With DFT (PBEsol), we obtain for neutral interstitial Co (Coᵢ) in hexagonal LaCoNi in #187 (periodic cell with 24 atoms) (remark: doubtful: the average over energy may be far from the value at the Fermi level itself, and can even change the other way) a density of states within about 0.4 eV of the Fermi level of 1.281 states/eV per atom.

With DFT (PBEsol), we obtain for the (112̄0) rhombohedral Sc₂Te₃ surface in #148 (7.0-Å-thick slab) a surface energy of 0.6 J/m².

With DFT (PBEsol), we obtain for the (001) orthorhombic Sr₂Pd surface in #62 (14.5-Å-thick slab) a surface energy of 0.5 J/m².

With r2SCAN+rVV10, we obtain for a substitutional Al impurity at the Ga site (Al(Ga)) (14-fold site) in tetragonal Rh₂NiGa₃ in #123 (1 of 12 replaced) a substitution energy of -0.7 eV.

Calculations on the (010) orthorhombic WPt₅ surface in #65 (5.9-Å-thick slab) with DFT (r2SCAN) yield a surface energy of 1.8 J/m².

Calculations on TaRhCuGa in F-43m with DFT (PBEsol) yield a calculated gap between filled and empty levels of 0.052 eV.

With DFT (r2SCAN), we obtain for a neutral Cd vacancy (V(Cd)) (site 4 of 6) in triclinic Cd₆HgTe₇ in #1 (28-site supercell, all Δμ = 0 relative to the elemental phases) a defect formation energy of 2.9 eV.

Calculations on a neutral S-on-Se antisite in Ba2TaS2Se2 in I4/mmm (35-atom cell, from the pure elements) with DFT (PBEsol) yield a defect formation energy of -0.2 eV.

Calculations on a substitutional Nb impurity at the Ti site (Nb(Ti)) in hexagonal TiB₂ (6.25% Nb substitution) with DFT (r2SCAN) yield a lattice constant a of 3.031 Å, a lattice constant c of 3.227 Å, a mean distance from the doped site to its 12 nearest neighbours of 2.403 Å and a change in volume per atom of 0.533 %.

Calculations on the (110) tetragonal Ti₂NbZn₃ surface in #123 (4.0-Å-thick slab) with hybrid DFT (HSE06) yield a density of states within about 0.2 eV of the Fermi level of 0.886 states/eV per atom.

With hybrid DFT (HSE06), we obtain for a substitutional As impurity at the Te site (As(Te)) (site 1 of 2) in monoclinic Zn₃SSeTe in #6 (1 of 4 replaced) (remark: doubtful: it includes the strain energy of another functional's geometry) a substitution energy of 1.3 eV.

Calculations on the (010) triclinic RbBi₂Br₇ surface in #2 (9.1-Å-thick slab) with vdW-DF3-opt1 (remark: doubtful: it includes the strain energy of another functional's geometry) yield a surface energy of 0.1 J/m².

With SevenNet-l3i5 (machine-learned potential), we obtain for rhombohedral YNi₄Ga₂Al in #166 an elastic constant C44 of 32.55 GPa, a Poisson's ratio (Hill average) of 0.378, a longitudinal speed of sound in a polycrystal of 4.935 km/s, a transverse speed of sound in a polycrystal of 2.183 km/s and an elastic Debye temperature of 301.7 K.

With DFT (PBEsol), we obtain for orthorhombic Pd₄SnPb in #31 a density of states within about 0.4 eV of the Fermi level of 0.406 states/eV per atom and an energy of mixing from Pd2Sn and Pd2Pb in the Pnma structure of 10.20 meV/atom.

Calculations on monoclinic SnPbHgO₂Cl₂ in #8 with MACE-MPA-0 (machine-learned potential) yield an elastic Debye temperature of 147.3 K.

Calculations on a neutral Sr vacancy (V(Sr)) in monoclinic SrAgCrSe₃ in #11 (periodic cell with 24 atoms) with DFT (PBEsol) (remark: doubtful: the moment doesn't fit the electron count, so bands are partly filled on this k-mesh) yield a net spin moment of the cell of 10.69 μB and a largest spin moment on one atom of 2.876 μB.

With DFT (r2SCAN), we obtain for Nb substituting for Ta in Ti3TaIn2 in P4/mmm (1 in 4) a density of states within about 0.4 eV of the Fermi level of 0.803 states/eV per atom.

With DFT (r2SCAN), we obtain for a neutral Au vacancy (V(Au)) (site 3 of 3) in orthorhombic PdAu₅In₂ in #55 (32-site supercell, all Δμ = 0 relative to the elemental phases) a defect formation energy of 0.2 eV.

Calculations on the (111) cubic Ti₆Ga₂C surface in #225 (14.0-Å-thick slab) with DFT (PBEsol) yield a surface energy of 2.1 J/m².

With DFT (r2SCAN), we obtain for the (010) orthorhombic Ti₅Ge surface in #65 (6.4-Å-thick slab) a density of states within about 0.2 eV of the Fermi level of 1.939 states/eV per atom.

Calculations on tetragonal Hf₂Pt₉In in #123 with DFT (PBEsol) yield a density of states within about 0.4 eV of the Fermi level of 0.394 states/eV per atom.

With DFT (r2SCAN), we obtain for the (110) tetragonal TaMoN surface in #129 (4.3-Å-thick slab) a density of states within about 0.2 eV of the Fermi level of 0.490 states/eV per atom.

Calculations on a neutral F vacancy (V(F)) (site 2 of 8) in monoclinic CaZn₃F₈ in #8 (periodic cell with 36 atoms) with hybrid DFT (HSE06) yield a calculated widest gap near the Fermi level of 4.040 eV, a calculated gap between filled and empty levels of 1.224 eV, a net spin moment of the cell of 1 μB and a largest spin moment on one atom of 0.108 μB.

With DFT (PBEsol), we obtain for a neutral C vacancy (V(C)) in monoclinic Ge₅Si₂C in #8 (periodic cell with 32 atoms) a density of states within about 0.4 eV of the Fermi level of 0.169 states/eV per atom.

Calculations on the (110) tetragonal Ca₂AuGa surface in #123 (5.0-Å-thick slab) with HISS+SOC (remark: doubtful: it includes the strain energy of another functional's geometry) yield a surface energy of 0.6 J/m².

Calculations on the (100) surface of MnZn2N3 in Cmc21 (14.1 Å film) with WC (remark: not the ground state) yield a density of states within about 0.2 eV of the Fermi level of 0.238 states/eV per atom, a spin polarisation near the Fermi level of -3.85 % and a largest spin moment on one atom of 1.634 μB.

Calculations on a substitutional Ge impurity at the Al site (Ge(Al)) in hexagonal PtZn₂Al in #194 (1 of 8 replaced) with hybrid DFT (HSE06) yield a substitution energy of 0.9 eV.

Calculations on a neutral Ga vacancy (V(Ga)) (next to 2 Ga and 8 Nb) in triclinic Nb₁₀Ga₃Sn₃ in #1 (periodic cell with 32 atoms) with r2SCAN+SOC yield a density of states within about 0.4 eV of the Fermi level of 0.627 states/eV per atom.

Calculations on Fe6SnSi in P4/mmm with PBEsol+DMFT yield a largest lasting moment of a d shell in the paramagnet of 2.388 μB and a largest instantaneous moment of a d shell of 2.628 μB.

Calculations on a neutral P vacancy (V(P)) (5-fold site) in triclinic YCu₃P₂ in #2 (24-site supercell, all Δμ = 0 relative to the elemental phases) with DFT (r2SCAN) (remark: doubtful: this method may have relaxed the cell to another structure than the given one) yield a defect formation energy of 2.1 eV.

Calculations on monoclinic Pt₂SSe₂Te in #8 with DFT-LDA yield a density of states within about 0.4 eV of the Fermi level of 0.245 states/eV per atom.

With SCAN+rVV10, we obtain for Cr substituting for Mn in MnGaGe in P4/nmm (1 in 8) a density of states within about 0.4 eV of the Fermi level of 0.345 states/eV per atom, a spin polarisation near the Fermi level of 13.63 %, a net spin moment of the cell of 17.03 μB and a largest spin moment on one atom of 2.435 μB.